Within DFT (LDA), a superlattice of alternating rutile TiO2 and GeO2 layers in the (101) orientation (alternating 2 and 1 cation planes, zero stress) (remark: not checked against measurements) is found to have an energy above the phase-separated mixture of 0.667 rutile TiO2 and 0.333 rutile GeO2 of 67.8 meV per formula unit.